Simulation summary

Compound & Symmetry & Case & Functional & Result \\
\hline
diamond-cubic Ge & - & - & DFT (r2SCAN) & theoretical energy band gap 0.4 eV \\
HfZrS3Se & P3m1 & - & PBE+D3(BJ) & a 3.644 Å; c-axis lattice parameter 11.64 Å \\
Si4C3Ge & I-42m & Ga_Si, 1-in-16 replacement & DFT (PBE) & substitution energy E_sub 1.0 eV \\
AlSb & - & slab model of the (110) surface, ~9 Å thick & RPBE & EA 3.9 eV \\